Simulation summary

HSE06 on r2SCAN geometries run on a-InGaZnO4 cooled at a rate of 3 × 10¹² K/s, Zn atom (with a share of the trapped electrons; neighbours O at 1.94, 2.06 and 2.15 Å; nearest metal Ga at 2.44 Å; 1.74 Å from the defect) at an O vacancy (charge 0; the missing O was bonded to 1 In, 1 Ga and 2 Zn; nearest metals Zn at 1.7 Å, Ga at 1.8 Å, Zn at 2.3 Å, In at 2.4 Å and Zn at 2.9 Å) (remark: such values missed their lab check; a learned potential made the glass) finished: ⁶⁷Zn NQCC (C_Q) = 24.1 MHz, quadrupolar asymmetry parameter ηQ = 0.71
ωB97M-V/C-PCM//B3LYP-D4 with no outer waters run on aqueous speciation reaction [Hf(OH)4(H2O)2] + HF = [HfF(OH)3(H2O)2] + H2O (remark: not checked against measurements, and ωB97M-V/SMD's mean absolute error on binding constants is 8.1 log units) finished: log10 equilibrium constant (25 °C) = 12.4
r2SCAN+rVV10 on rescaled rev-vdW-DF2 geometries run on subsurface S interstitial at the Al-terminated θ-CuAl2(001) surface, 1.4 S atoms/nm², lowest-energy site 2.15–5 Å below the surface (remark: the same calculation in rev-vdW-DF2 missed its lab check on pure metals) finished: energy of absorption of sulfur with respect to gaseous H2S minus H2 (negative when exothermic) = 1.11 eV, relative energy vs. surface S = 3.52 eV
r2SCAN+rVV10 on rescaled r2SCAN geometries run on TiSi2 (space group Fddd), N trapped at a vacancy of Si, N next to 1 Si and 3 Ti (remark: not checked against measurements) finished: interstitial N–vacancy binding energy without zero-point correction (positive = attractive) = 1.18 eV, zero-point-corrected vacancy binding energy E_bind of interstitial N (ZPE from r2SCAN, positive when binding is favorable) = 1.21 eV
HSE06 on r2SCAN geometries run on amorphous Ga2O3 (a-Ga2O3), Ga atom (bonded to 4 O; 3.94 Å from the defect) at an O vacancy (charge +2; the missing O was bonded to 3 Ga; nearest metals Ga at 2.2 Å, Ga at 2.3 Å, Ga at 2.7 Å, Ga at 3.3 Å and Ga at 3.8 Å) (remark: such values missed their lab check; a learned potential made the glass) finished: ⁷¹Ga C_Q = -19.8 MHz
PBE0-D3(BJ)//ωB97X-D3(BJ) run on gas-phase dissociative electron attachment e⁻ + SeH(OMe) → Se(OMe) + H⁻ (remark: not checked against measurements) finished: 0 K thermochemical threshold energy = 2.29 eV
PW6B95-D3(BJ)//ωB97X-D3(BJ) run on GaF3 + SiH2Cl2 → Ga(SiHCl2)F2 + HF (silylation, gas phase) (remark: not checked against measurements) finished: enthalpy change of the reaction at 298 K = 41.3 kJ/mol
PBE0-D3(BJ) on r2SCAN+rVV10 geometries run on borophosphosilicate glass (Si28B6P4O75, B:P:Si = 3:2:14), one CO molecule, min.-energy site, 1 cell, d(center–nearest atom) = 2.84 Å in pristine glass, min. contact d(O···O) = 2.89 Å (remark: not checked against measurements; the glass is a bond-switching model) finished: dissolution energy (referenced to the free gas, negative if favorable) = -0.25 eV
transition-state theory on RPBE with r2SCAN+rVV10's prefactor run on a single Rh adatom on Ru(0001) (remark: the same calculation in r2SCAN+rVV10 missed its lab check on barriers) finished: hop frequency per pathway in the easiest direction at 25 °C = 2.2e+06 s⁻¹, hop frequency per pathway in the easiest direction at 100 °C = 3.9e+07 s⁻¹, hop frequency per pathway in the easiest direction at 250 °C = 1e+09 s⁻¹, hop frequency per pathway in the easiest direction at 400 °C = 6.3e+09 s⁻¹
PBE0-D3(BJ)//ωB97X-D3(BJ) run on gas-phase dissociative ionization e⁻ + AlMe2(PH3) → AlMe2⁺ + PH3 + 2 e⁻ (remark: not checked against measurements) finished: 0 K thermochemical threshold energy = 6.70 eV
r2SCAN+rVV10 run on one Sn atom on free-standing monolayer h-BN with a four-atom hole (one B and its three neighbours), at the transition state for passing through finished: out-of-plane distance from the centre plane of the sheet = 0.18 angstrom, Bader charge of Sn = 0.12 e, atomic moment of tin by Hirshfeld analysis = 0.00 μ_B, total spin moment of the cell = 0 μ_B, shortest Sn-B distance = 2.25 angstrom, E_def(sheet) = 5.72 eV
HSE06-D3(BJ)//r2SCAN+rVV10 with a CCSD(T) cluster correction run on α-quartz SiO2(0001) with 9.7 F per nm², etch step (*O)SiF3 + HF(g) + H2O(g) → *OH + H2O(g) + SiF4(g) (HF breaking the last Si-O back bond, with H2O as the proton's relay; once the site has reacted with 1 HF), 1.44 nm² cell (remark: r2SCAN+rVV10 missed its lab check on barriers; a higher saddle may lie on the way; the saddle covers only a later part of the step; the saddle covers only part of the step) finished: Ea,rev (from adsorbed products) = 1.56 eV
rev-vdW-DF2 with spin-orbit coupling run on a 4-layer stack of WS2 in AbA BcB CaC AbA stacking, sites lettered from the bottom, anions in capitals, doped by two symmetric gates, carriers at 300 K, atoms held fixed (remark: not checked against measurements) finished: fraction of carriers in layer 1 from the bottom at a hole density of 3×10¹³ cm⁻² = 0.12, fraction of carriers in layer 2 from the bottom at a hole density of 3×10¹³ cm⁻² = 0.28, fraction of carriers in layer 3 from the bottom at a hole density of 3×10¹³ cm⁻² = 0.37, fraction of carriers in layer 4 from the bottom at a hole density of 3×10¹³ cm⁻² = 0.23, fraction of carriers in layer 1 from the bottom at a hole density of 1×10¹³ cm⁻² = 0.06, fraction of carriers in layer 2 from the bottom at a hole density of 1×10¹³ cm⁻² = 0.29
r2SCAN+rVV10 run on RuCp2 adsorbed on bare β-Mo2N(001), non-dissociative adsorption, θ = 0.69 nm⁻² (remark: partly dissociated, with a bond stretched by over 18%; the surface is metastable, as it has a lower form; a bond of the surface opens) finished: adsorbate charge state from Bader charge analysis (net charge, electron gain negative) = -1.45 e, change in work function on adsorption (ΔΦ) = -0.43 eV
r2SCAN meta-GGA run on α-Al2O3 (space group R-3c, #167), substitutional Zn on the Al site next to H in an interstitial position, charge 0, C1 symmetry, local vibrational mode: the highest of 3, mainly a stretch of O-H (remark: rough, as the stretch pulls hard on its neighbours) finished: harmonic frequency ω = 3192 cm⁻¹, harmonic vibrational frequency of the deuterated defect (H → D) = 2327 cm⁻¹, ¹⁸O-labelled mode wavenumber in the harmonic approximation (label replacing one ¹⁶O at 0.99 Å from the H of the defect) = 3181 cm⁻¹
r2SCAN-D4//ωB97X-D3(BJ) run on gas-phase dissociation GaEt → Ga + C2H5 (remark: not checked against measurements) finished: bond dissociation energy at 0 K = 2.21 eV
DD-r2SCAN run on 4H-SiC, substitutional Cl on the C site next to a C vacancy, ground-state configuration in each charge state (remark: not checked against measurements) finished: algebraically smallest eigenvalue of Pij, the elastic dipole tensor, in the +2 charge state with EF at the valence-band edge (positive if the crystal expands) = -6.2 eV, P2 (principal elastic dipole components ordered P1 ≤ P2 ≤ P3, positive = expansive), q = +2, EF = E_VBM = 14.5 eV, maximum eigenvalue of the elastic dipole tensor Pij for q = +2 and EF = E_VBM (positive = expansive) = 27.0 eV
scalar-relativistic Hartree-Fock run on two-atom system of uncharged H and Xe in free space, lowest state found, referenced to the free atoms (remark: not checked against measurements) finished: interatomic potential at 2 Å = 1.049 eV, interatomic potential at 2.2 Å = 0.658 eV, interatomic potential at 2.4 Å = 0.406 eV, interatomic potential at 2.6 Å = 0.246 eV, interatomic potential at 2.8 Å = 0.146 eV
DFT (PBEsol) run on substitution of Si by W at the coincidence interface formed by the Si-terminated (111) surface of CoSi2 and the (0001) surface of β-Si3N4, Γ = 1/0.49 atoms/nm², 4:1 interface supercell, twisted by 0°, Si3N4 lattice strained -1.2% and -1.2% (remark: the same calculation in r2SCAN missed its lab check; an idealized interface, with no sites tried inside the Si3N4; the fracture surfaces are metastable) finished: solute-induced change in the work of separation per solute atom in the Rice-Wang model, solute on the CoSi2 side after fracture (negative = embrittling) = -0.31 eV
r2SCAN on r2SCAN+rVV10 geometries run on Mo(110) with one threefold-site O atom per two top-layer Mo atoms (2×1 periodicity), surface O atom (bonded to 3 Mo, and to Ti of the adsorbate; 0.1 Å above the adsorbate-free surface's top heavy atom) beside reacted TiCl4 (split into Cl2Ti (on Mo and O) and 2 × Cl (on Mo)), 0.89 nm⁻² coverage (remark: other products may be lower) finished: atoms-in-molecules (AIM) charge on O in the ground state = -1.17 e, Bader charge of O with the core hole (hole charge included) = -0.79 e
optB86b-vdW on r2SCAN geometries run on TiAlN2 (space group I41/amd), Ru migration by the vacancy mechanism, an ordered alloy, on N's site, paired with a vacancy of N (remark: the same calculation in r2SCAN missed its lab check; a lower path may be missing) finished: diffusion activation energy at constant vacancy concentration = 2.39 eV
RPBE//rev-vdW-DF2 run on decomposition of CH2NH2* to CH2* + NH2* on the Si-terminated (10-11) facet of hexagonal-phase MoSi2 (remark: the surface itself rearranges) finished: activation energy from the adsorbed reactant = 1.11 eV
transition-state theory on HSE06-D3(BJ)//r2SCAN+rVV10 run on H/Si(001)-(2×1), reaction PH3(g) + H* → PH2* + H2(g) (exchange with a surface group; the two bonds swap partners) at a surface Ge atom next to Ge, 2.36 nm² surface cell (remark: not checked against measurements) finished: log₁₀ of the rate of crossing the barrier from the gas, per free site, in s⁻¹, at p = 1 Torr and T = 400 °C = -11.0, log₁₀ of the rate of crossing the barrier from the gas, per free site, in s⁻¹, at p = 1 Torr and T = 600 °C = -7.7, log₁₀ of the rate of crossing the barrier from the gas, per free site, in s⁻¹, at p = 1 Torr and T = 800 °C = -5.6, log₁₀ of the rate of crossing the barrier from the gas, per free site, in s⁻¹, at p = 1 Torr and T = 1000 °C = -4.1, log10(k/s⁻¹) from the adsorbed state at 400 °C = -3.7, log10(k/s⁻¹) from the adsorbed state at 600 °C = -0.1
rev-vdW-DF2 run on decomposition Al(CH3)Cl* → Al(CH3)* + Cl* over Al-terminated γ-TiAl(110) (remark: this method puts whole depositions too far uphill) finished: ΔEr (each adsorbed species calculated separately) = 0.12 eV